Simulation summary

La6Au2N [P21/c] / DFT (r2SCAN) / N_5d(EF) of La in states/(eV·La atom): 0.94 / N_4f(EF) of La in states/(eV·La atom): 0.095 / N_5d(EF) of Au in states/(eV·Au atom): 0.065 / N_2p(EF) of N in states/(eV·N atom): 0.093
CaLa2SbN [P4/mmm] / r²SCAN+rVV10 / shear modulus of elasticity: 42.9 GPa / modulus of elasticity in tension: 108 GPa / ν: 0.26 / D_calc: 6.05 g/cc / bulk modulus: 74.9 GPa / AU: 0.30